Computed values

Crystal & Symmetry & Theory & Result \\
\hline
(NH4)4(CO3)(HCO3)2·H2O & Fmm2 & r²SCAN+rVV10 shifted to the HSE06 gap & zero-frequency electronic refractive index 1.52; high-frequency dielectric constant 2.32; refractive index at 589 nm 1.53; Δn(λ → ∞) 0.125; Δn at 589 nm 0.131; V-number 74 \\
OsCl$_3$F & Pmma, orthorhombic & r²SCAN+rVV10 shifted to the HSE06 gap & zero-frequency electronic refractive index 2.18; high-frequency dielectric constant 4.76; refractive index at 589 nm 2.37; Δn(λ → ∞) 0.258; Δn at 589 nm 0.283; photon energy at which the direct absorption coefficient reaches 1 μm⁻¹ 2.29 eV \\
RbInTe$_2$ & I4/mcm, tetragonal & r²SCAN+rVV10 shifted to the HSE06 gap & zero-frequency electronic refractive index 2.56; high-frequency dielectric constant 6.57; refractive index at 589 nm 2.86; Δn(λ → ∞) 0.271; Δn at 589 nm 0.344; photon energy at which the direct absorption coefficient reaches 1 μm⁻¹ 2.61 eV \\
Na$_2$CaCeSe$_4$ & P2/m, monoclinic & r²SCAN+rVV10 shifted to the HSE06 gap & zero-frequency electronic refractive index 2.41; high-frequency dielectric constant 5.80; refractive index at 589 nm 2.83; Δn(λ → ∞) 0.219; Δn at 589 nm 0.414; photon energy at which the direct absorption coefficient reaches 1 μm⁻¹ 2.14 eV \\
Na$_3$ScSb$_2$Se$_6$ & C2/m, monoclinic & r²SCAN+rVV10 shifted to the HSE06 gap & zero-frequency electronic refractive index 3.14; high-frequency dielectric constant 9.89; refractive index at 589 nm 4.31; Δn(λ → ∞) 0.499; Δn at 589 nm 1.555; photon energy at which the direct absorption coefficient reaches 1 μm⁻¹ 2.15 eV \\
NaMnPaS$_4$ & Imma, orthorhombic & r²SCAN shifted to the HSE06 gap & zero-frequency electronic refractive index 2.39; high-frequency dielectric constant 5.71; refractive index at 589 nm 2.65; Δn(λ → ∞) 0.191; Δn at 589 nm 0.262; photon energy at which the direct absorption coefficient reaches 1 μm⁻¹ 2.32 eV \\
Ba$_2$SrGa$_2$As$_4$ & C2/m, monoclinic & r²SCAN+rVV10 shifted to the HSE06 gap & zero-frequency electronic refractive index 3.42; high-frequency dielectric constant 11.7; refractive index at 589 nm 3.69; Δn(λ → ∞) 0.464; Δn at 589 nm 0.312; photon energy at which the direct absorption coefficient reaches 1 μm⁻¹ 0.51 eV \\
K2Ca2USe6 & C2/m, No. 12 & r²SCAN+rVV10 shifted to the HSE06 gap & zero-frequency electronic refractive index 2.27; high-frequency dielectric constant 5.14; refractive index at 589 nm 2.55; Δn(λ → ∞) 0.143; Δn at 589 nm 0.283; photon energy at which the direct absorption coefficient reaches 1 μm⁻¹ 2.48 eV \\
Cs$_3$TeSe & P-6, hexagonal & r²SCAN+rVV10 shifted to the HSE06 gap & zero-frequency electronic refractive index 1.99; high-frequency dielectric constant 3.98; refractive index at 589 nm 2.11; Δn(λ → ∞) 0.094; Δn at 589 nm 0.109; photon energy at which the direct absorption coefficient reaches 1 μm⁻¹ 3.44 eV \\
BiAlTeCl$_4$ & I-4, tetragonal & r²SCAN+rVV10 shifted to the HSE06 gap & zero-frequency electronic refractive index 2.19; high-frequency dielectric constant 4.79; refractive index at 589 nm 2.33; Δn(λ → ∞) 0.025; Δn at 589 nm 0.032; V-number 11 \\
C$_3$H$_4$KN$_3$OS$_3$ & P-1, triclinic & r²SCAN+rVV10 shifted to the HSE06 gap & zero-frequency electronic refractive index 1.98; high-frequency dielectric constant 3.91; refractive index at 589 nm 2.09; Δn(λ → ∞) 0.529; Δn at 589 nm 0.669; V-number 11 \\
SrAlO(BO3) & Pccn & r²SCAN shifted to the HSE06 gap & zero-frequency electronic refractive index 1.58; high-frequency dielectric constant 2.51; refractive index at 589 nm 1.60; Δn(λ → ∞) 0.040; Δn at 589 nm 0.041; V-number 69 \\
CsRbAgAs & P21/m & r²SCAN+rVV10 shifted to the HSE06 gap & zero-frequency electronic refractive index 2.56; high-frequency dielectric constant 6.55; refractive index at 589 nm 3.19; Δn(λ → ∞) 0.328; Δn at 589 nm 0.972; photon energy at which the direct absorption coefficient reaches 1 μm⁻¹ 1.89 eV \\
BaCa$_6$V$_4$O$_{17}$ & R-3m, rhombohedral & r²SCAN shifted to the HSE06 gap & zero-frequency electronic refractive index 1.93; high-frequency dielectric constant 3.74; refractive index at 589 nm 1.98; Δn(λ → ∞) 0.046; Δn at 589 nm 0.055; V-number 27 \\
K$_3$(BF$_4$)F$_2$ & Cmc2$_1$, orthorhombic & r²SCAN shifted to the HSE06 gap & zero-frequency electronic refractive index 1.35; high-frequency dielectric constant 1.84; refractive index at 589 nm 1.36; Δn(λ → ∞) 0.002; Δn at 589 nm 0.003; V-number 110 \\
Sr$_2$MgSbAs & Cmc2$_1$, orthorhombic & r²SCAN+rVV10 shifted to the HSE06 gap & zero-frequency electronic refractive index 2.87; high-frequency dielectric constant 8.26; refractive index at 589 nm 3.47; Δn(λ → ∞) 0.029; Δn at 589 nm 0.075; photon energy at which the direct absorption coefficient reaches 1 μm⁻¹ 1.58 eV \\